AuInSm (P-62m, no. 189) was studied in DFT (r2SCAN), where its formation energy equals -0.9 eV/atom.
Within DFT (r2SCAN), Ba9In4N (I4/m, no. 87) is found to have a formation energy of -0.5 eV/atom.
MgPt7Sb2 (I4/mmm, no. 139) was studied in DFT (r2SCAN), where its main component Vzz of the EFG tensor at Mg equals -0.15 ×10²¹ V/m², its EFG asymmetry (Mg) equals 0.00, its modulus of the magnesium nuclear quadrupole coupling e²Qq/h equals 0.729 MHz, its highest nuclear quadrupole resonance frequency of magnesium equals 0.219 MHz, its main component Vzz of the EFG tensor at Sb equals -3.51 ×10²¹ V/m² and its EFG asymmetry (Sb) equals 0.00.
CaPbS4Sn2 (P2/m, no. 10) was studied in r2SCAN+rVV10, where its average volume per atom equals 25 Å^3/atom.
Within DFT (r2SCAN), Sc5ZrRu6 (Immm) is found to have a mean Bader atomic volume of scandium of 10.0 Å^3, a mean Bader atomic volume of zirconium of 13.0 Å^3 and a mean Bader atomic volume of ruthenium of 22.4 Å^3.
Cl8CuMn2Sn (P2/m, no. 10) was studied in hybrid DFT (HSE06), where its calculated min. direct gap equals 0.76 eV.
Within DFT (r2SCAN), Al2CoTi6 (P-62m, no. 189) is found to have a calculated band-gap energy of 0.0 eV.
Within r2SCAN+U, O8Sr6U (Fm-3m, no. 225) is found to have an average volume per atom of 18 Å^3/atom.
Ru5SnTi4 (P4/mmm, no. 123) was studied in DFT (r2SCAN), where its average partial charge on titanium by Bader partitioning equals 1.47 e, its average partial charge on ruthenium by Bader partitioning equals -1.28 e and its average partial charge on tin by Bader partitioning equals 0.55 e.
Within DFT (r2SCAN), PdRh2Te2 (Ibam, no. 72) is found to have a Fermi-level density of states g(EF) in the presence of SOC of 0.30 per eV per atom.
Within DFT (r2SCAN), CCrFeSc2Si2 (Cm, no. 8) is found to have a net magnetization of 0.0 μ_B/atom.
Within DFT (r2SCAN), Al3NiRh2 (P4/mmm, no. 123) is found to have a resistivity–mean free path product along the worst axis of 13.2 ×10⁻¹⁶ Ω m².
Within r2SCAN+U, F7Tl3V2 (I4/mmm, no. 139) is found to have a calculated band-gap energy of 1.1 eV.
Cl8H2NaRu (C2/m, no. 12) was studied in r2SCAN+rVV10, where its formation energy equals -0.9 eV/atom.
Al2La2Pd3Pt (P3m1, no. 156) was studied in DFT (r2SCAN), where its occupation n_5d per Pt atom equals 9.0, its DOS-weighted average of E − EF over occupied Pt 5d states equals -3.68 eV, its occupation n_3p per Al atom equals 2.0 and its DOS-weighted average of E − EF over occupied Al 3p states equals -3.01 eV.
Within DFT (r2SCAN), AsGeLa2Pt2 (P-6m2, no. 187) is found to have a spectral reflectance R(λ) at 450 nm of 36 %, a spectral reflectance R(λ) at 550 nm of 31 %, a spectral reflectance R(λ) at 633 nm of 49 % and a spectral reflectance R(λ) at 650 nm of 48 %.
Within r2SCAN+rVV10, MgSnTe2 (R-3m, no. 166) is found to have a second-order elastic constant C11 of 82.3 GPa, a second-order elastic constant C12 of 29.0 GPa, a second-order elastic constant C13 of 35.2 GPa, a second-order elastic constant C33 of 75.1 GPa, a second-order elastic constant C44 of 33.3 GPa and a second-order elastic constant C14 of 9.2 GPa.
Within DFT (r2SCAN), Hf3MgN4 (Pm-3m, no. 221) is found to have a main component Vzz of the EFG tensor at Mg of 0.00 ×10²¹ V/m², a main component Vzz of the EFG tensor at Hf of 0.75 ×10²¹ V/m², an EFG asymmetry (Hf) of 0.00, a modulus of the hafnium nuclear quadrupole coupling e²Qq/h of 61.1 MHz and a highest nuclear quadrupole resonance frequency of hafnium of 13.1 MHz.
Ca2MgSr2 (I4/mmm, no. 139) was studied in DFT (r2SCAN), where its average volume per atom equals 43 Å^3/atom.
NaCl-type LaSb was studied in r2SCAN+rVV10, where its density of states at the Fermi level equals 0.072 per eV per atom.
Ag2IrMg4 (R-3m, no. 166) was studied in DFT (r2SCAN), where its formation energy equals -0.2 eV/atom.
Within DFT (r2SCAN), Mg8In3 (P-1) is found to have a N_5s(EF) of In in states/(eV·In atom) of 0.052 and a N_5p(EF) of In in states/(eV·In atom) of 0.47.
Within DFT (r2SCAN), AlFe8Nb2Ta (P3m1, no. 156) is found to have a second-order elastic constant C11 of 300 GPa, a second-order elastic constant C12 of 105 GPa, a second-order elastic constant C13 of 94.1 GPa, a second-order elastic constant C33 of 319 GPa, a second-order elastic constant C44 of 72.2 GPa and a second-order elastic constant C14 of 0.9 GPa.
Within r2SCAN+rVV10, AsBaBiNi (P4/nmm, no. 129) is found to have a modulus of the nickel nuclear quadrupole coupling e²Qq/h of 2.69 MHz, a highest nuclear quadrupole resonance frequency of nickel of 1.34 MHz, a main component Vzz of the EFG tensor at Bi of -90.1 ×10²¹ V/m², an EFG asymmetry (Bi) of 0.00, a modulus of the bismuth nuclear quadrupole coupling e²Qq/h of 920 MHz and a highest nuclear quadrupole resonance frequency of bismuth of 153 MHz.